First-principles data

Compound & Space group & Method & Remark & Highest-frequency Γ mode without LO–TO splitting [1/cm] \\
\hline
In$_{2}$Al$_{3}$P$_{4}$Sb & No. 160 & r2SCAN & without LO-TO splitting & 447 \\
InAsS & No. 11 & PBEsol & without LO-TO splitting & 280 \\
Ta$_{2}$WTi & No. 225 & vdW-DF-cx & without LO-TO splitting & 232 \\
Y3Zn2Ga & P4/mmm & PET-OMat-S (machine-learned potential) & without LO-TO splitting & 152 \\